MACE-MPA-0 (machine-learned potential) run on trigonal InGa2Al3Sb6 in P3m1, trigonal, under an applied pressure of 3 GPa (remark: without LO-TO splitting) finished: highest-frequency Γ mode without LO–TO splitting = 311 cm^-1
rVV10 run on ZrTiSe4 in P2/m, -1% uniaxial strain along [010] finished: lowest optical phonon frequency at Γ (imaginary shown as negative) = -80.68 cm^-1
HSE06 hybrid DFT run on Cd2Pb2SeTe3 in P3m1 finished: calculated direct gap Eg,dir = 2.079 eV
DFT (PBEsol) run on monoclinic Al8CoPtNi2 in C2/m, monoclinic finished: average volume per atom = 14 Å³/atom